Simulation summary

formula; symmetry; case; method; remark; surface energy relative to the bulk and H2 molecules [J/m²]
hexagonal-diamond Ge; P63/mmc; (0001) surface, 13.2 Å film, hydrogen-capped; r2SCAN meta-GGA; -; 0.286
zinc-blende GeSi(1 1 0); -; 9.9 Å film, hydrogen-capped; DFT-LDA; doubtful: it includes the strain energy of another functional's geometry; 0.074
wurtzite CSi(10-10); -; 8.0 Å film, hydrogen-capped; DFT (PBEsol); -; 0.010
Si; C2/m; (001) surface, 17.4 Å film, hydrogen-capped; DFT (PBE); -; -0.053